According to HSEsol, the (010) La₂ScTiO₆ surface [#14] (slab thickness = 5.7 Å) (remark: doubtful: the result may have an error that comes from the set-up or the analysis) has a largest local spin magnetic moment μ_spin of 0.588 Bohr magnetons.
At the DFT-PBEsol level, neutral zirconium on the gallium site in Zr₂PtGa₂ [#127] (30-atom cell, μi = μi(pure element)) shows a defect formation energy of 2.7 eV.
At the DFT-r2SCAN level, ScNbCo₂Sb₂ [#31] shows a heat of formation of -0.6 eV/atom.
At the DFT-r2SCAN level, a silver-for-copper substitution in stannite Cu₂ZnSnS₄ (substitution level 1/10) shows a cell parameter a of 5.424 Å, a c of 10.93 Å, an average distance from the dopant site to its 4 nearest neighbors of 2.505 Å and a lattice volume change on a per-atom basis of 1.475 %.